Computed values

## BiSb3TeSe5, 2D form
PBEsol+D3(BJ) results
ionisation energy: 5.60 eV

## ordered Sc0.5Ga0.5N(100) slab in Pmn21, 5.0 Å film
GGA-PBEsol results
ionisation energy: 4.52 eV